Co7AuIn4 in P2/m; r2SCAN; average Co-site bond length (first coordination sphere) 2.815 angstrom
Co3Al4 in C2/m; PBE; average Co-site bond length (first coordination sphere) 2.452 angstrom